First-principles data

| Formula | Space group | Functional | Result |
|---|---|---|---|
| BaB₅O₇F₃ | Cmc2₁ | DFT-r2SCAN | elastic constant (C11) 183 GPa; elastic constant (C12) 3.6 GPa; elastic constant (C13) 13.7 GPa; elastic constant (C22) 59.6 GPa; elastic constant (C23) 3.9 GPa; elastic constant (C33) 47.4 GPa |
| Au₃VSe₄ | P-43m | r2SCAN+rVV10 and r2SCAN | elastic constant (C11) 62.2 GPa; elastic constant (C12) 22.5 GPa; elastic constant (C44) 11.3 GPa |